Calculated properties

Q: What does PBE-D3 give for Zn ZIF with Br at position 2 and Br at 4 and 5?
A: The bulk modulus of elasticity is 11.4 GPa, the ε(0) is 2.70 and the maximum diameter of a sphere that can be included is 9.49 Å.

Task: estimate the PET-MAD, on a structure that it relaxed and DFT didn't result for orthorhombic Nd2RhGe6(001) (Amm2, No. 38).
Answer: C adsorption energy from a machine-learned potential (structure relaxed with the same potential) 2.39 eV

Task: estimate the r2SCAN meta-GGA result for orthorhombic NbPtSi(011) (Pnma, No. 62).
Answer: WF 3.9 eV

Q: What does r2SCAN meta-GGA give for orthorhombic BaLaNi2N2 (Pmc21, No. 26)?
A: The net magnetization is 0.0 Bohr magnetons per atom.

Q: What does r2SCAN+U give for monoclinic FeNbO4 (C2/m, No. 12)?
A: The volumetric mass density is 4.60 g/cm³ and the energy above the lowest-energy combination of other phases is -17 meV atom⁻¹.

Task: estimate the r2SCAN meta-GGA result for Rh6PbGe3Sb (P-6m2).
Answer: heat of formation -0.4 eV per atom

Q: What does HSE06 hybrid DFT give for matlockite-type PbBrF?
A: The calculated minimum direct band gap is 3.51 eV.

Q: What does HSE06 hybrid DFT give for trigonal BaInSiH (P3m1, No. 156)?
A: The calculated E_g is 1.0 eV.

Task: estimate the DFT (PBEsol) result for three-coordinate F in the HfO2 layer of a HfO2 (3 nm)/SiO2 (1.45 nm) gate stack with an interface dipole of −0.14 V.
Answer: equivalent SiO₂ thickness 2.13 nm

Task: estimate the r2SCAN meta-GGA result for monoclinic CuTa3O8 (C2/c, No. 15).
Answer: mean atomic volume 12 Å³ per atom

Q: What does r2SCAN meta-GGA give for tetragonal YbHCl (P4/nmm, No. 129)?
A: The mean atomic volume is 16 Å³ per atom.

Q: What does r2SCAN meta-GGA give for hexagonal TiTaMoB6 (P-6m2, No. 187)?
A: The net magnetization is 0.0 Bohr magnetons per atom.

Q: What does r2SCAN meta-GGA give for V_O (q = 0) in trigonal BaZnO2 (P3121, No. 152)?
A: The vacancy formation energy of the most electronegative element is 4.67 eV and the net moment change per monovacancy (ΔM_vac) is 0.00 μB.

Task: estimate the r2SCAN meta-GGA result for monoclinic ScNi3Ru3P4 (Pm, No. 6).
Answer: volumetric mass density 7.67 g/cm³, energy above the lowest-energy combination of other phases 8 meV atom⁻¹, cohesive energy per atom 5.37 eV per atom and total density of states (TDOS) at E_F 0.44 per eV per atom

Q: What does r2SCAN meta-GGA give for monoclinic KCu4AsS4 (P21, No. 4)?
A: The net magnetization is 0.0 Bohr magnetons per atom.

Q: What does r2SCAN meta-GGA give for orthorhombic Co4Zn3Ge3 (C222, No. 21)?
A: The net magnetization is 0.1 Bohr magnetons per atom.